Calculations on Sc2Ti6AsP3 (space group Amm2) with PET-OMAD-S (machine-learned potential) yield a S-wave velocity of the polycrystalline material of 3.767 km/s and an elastic-constant Debye temperature T<sub>D</sub> of 501.2 K.